ZrMn4Al8 [I4/mmm] by DFT-r2SCAN => bulk modulus 111 GPa
LiO4TiV [Imma] by r2SCAN+U => bulk modulus 130 GPa
Ta2W [I4/mmm] by r2SCAN+rVV10 => bulk modulus 239 GPa
Al3CuRu2 [P-3m1] by DFT-r2SCAN => bulk modulus 193 GPa
Na2O4S-II by r2SCAN+rVV10 => bulk modulus 51 GPa; vs experimental value: Na2O4S (thenardite, Fddd): bulk modulus = 43.4 GPa (single crystal, 298 K, adiabatic)
Sc3Rh4Al [P4/mmm] by DFT-r2SCAN => bulk modulus 164 GPa
AsNiSc2 [Amm2] by DFT-r2SCAN => bulk modulus 110 GPa
BiAl2Se4 [P4/nnc] by r2SCAN+rVV10 => bulk modulus 26 GPa
B6LaMnO18Sr6 [P-1] by r2SCAN+U => bulk modulus 76 GPa
B2CrInO6 [R-3] by DFT-r2SCAN => bulk modulus 193 GPa
Ce4O10Zr [R-3m] by r2SCAN+rVV10 => bulk modulus 206 GPa
AgIn2SbTe2 [I-4m2] by r2SCAN+rVV10 => bulk modulus 45 GPa
Ag2Au3Ba [Cmcm] by DFT-r2SCAN => bulk modulus 61 GPa
beta-GaS [P63/mmc] by r2SCAN+rVV10 => bulk modulus 35 GPa; vs experimental value: bulk modulus = 37 GPa
Tb2Cr2C3 [C2/m] by DFT-r2SCAN => bulk modulus 155 GPa
B4CaTa [Pbam] by DFT-r2SCAN => bulk modulus 184 GPa
OsAl [Pm-3m] by DFT-r2SCAN => bulk modulus 257 GPa
Hf3MgN4 [Pm-3m] by DFT-r2SCAN => bulk modulus 259 GPa
S8V5 [C2/m] by r2SCAN+rVV10 => bulk modulus 75 GPa
N5Ta4 [I4/m] by r2SCAN+rVV10 => bulk modulus 319 GPa
Cu2TiTe3 [C2/m] by DFT-PBEsol => bulk modulus 52 GPa
CoNb2O6 [Pbcn] by r2SCAN+U => bulk modulus 161 GPa
Ag3Ba3Zn [C2/m] by DFT-r2SCAN => bulk modulus 26 GPa
BiZr2O2 [I4/mmm] by DFT-r2SCAN => bulk modulus 142 GPa